Formula & Space group & System & Functional & Remark & Result \\
\hline
Al$_{5}$Ga$_{3}$P$_{7}$Sb & Cm & - & PBE & - & average distance d$_{avg}$ from Ga to the 4 nearest atoms 2.420 Å; average distance d$_{avg}$ from Al to the 4 nearest atoms 2.428 Å \\
wurtzite tin carbide(11$\bar{2}$0) slab & - & 10.7 Å film with H-terminated surfaces & PBE+D3(BJ) & - & ionization energy 4.48 eV \\
WPtNi(100) slab & Imm2 & 6.8 Å thick & LDA & - & electron work function 5.15 eV \\
Sc$_{2}$Pb(10$\bar{1}$0) slab & P6$_{3}$/mmc & 8.9 Å thick & LDA & doubtful: it includes the strain energy of another functional's geometry & surface formation energy 1.34 J m⁻² \\
Ba$_{2}$ZrTiO$_{6}$ & Amm2 & Ti-site Ga (Ga$_\text{Ti}$), 1 in every 4 substituted & r²SCAN & doubtful & total magnetic moment per cell 0.341 μB; largest local magnetic moment (spin contribution) 0.047 μB \\
Cs$_{6}$OCl$_{4}$ & R$\bar{3}$c & Cl-site Te (Te$_\text{Cl}$) (8-fold site), 1 in every 16 substituted & PBEsol & - & lattice parameter a 13.23 Å; c lattice constant 16.52 Å; avg. dopant–NN distance (8 neighbors) 3.711 Å; per-atom volume change ΔV/V$_{0}$ 1.934 % \\
infinite-layer CaCuO$_{2}$ & - & neutral O-site vacancy (V$_\text{O}$), 32-atom supercell, referenced to the pure elements & SevenNet-l3i5 (machine-learned potential) & - & energy of formation 2.09 eV \\
IGZO (InGaZnO$_{4}$) & R3m & neutral Ga antisite on the Zn site (Ga$_\text{Zn}$), 28-atom supercell, referenced to the pure elements & LDA & - & energy of formation -0.19 eV \\
WPb2 & P6222 & (11-20) surface, 10.2 Å film & PBE & - & surface formation energy -0.41 J m⁻² \\
CdCl2-type CdBr2 & R-3m & sheet, 3 layers & HSEsol & - & ionization energy 8.09 eV \\
InGa$_{2}$N$_{3}$ & Cm & - & PET-OMat-S+D3(BJ) (machine-learned potential) & - & volume 12.8 Å³/atom \\
ZrTaNb$_{2}$N$_{4}$(11$\bar{2}$0) slab & P3m1 & 6.0 Å thick & PBEsol & - & surface formation energy 2.77 J m⁻² \\